formula, space group, system, theory, result
Ba2WO5, Pnma, -, hybrid DFT (HSE06), d_max from Ba to its first coordination shell 2.998 Å
Ba2Bi2O7, C2/m, -2.4% biaxial strain in the (010) plane, DFT (r2SCAN), d_max from Ba to its first coordination shell 2.763 Å; strain perpendicular to the (010) plane 3.018 %